Calculated properties

Formula & Case & Method & Remark & Final kinetic energy of the scattered Cl atom [eV] & Final-to-initial energy ratio of scattered Cl [%] \\
\hline
amorphous SiO$_2$ surface with a free OH density of 1.4 nm⁻² & one impact of a neutral 5 eV Cl atom, incident along the normal, aimed at a point 0.1 Å from the highest Si atom, on a line that passes 1.28 Å from O at the top and 1.96 Å from H 0.1 Å above the top, slab at 0 K & r²SCAN molecular dynamics & not checked against measurements; the total energy wasn't well conserved; one trajectory, not a mean; a learned potential made the glass & 0.13 & 2.7 \\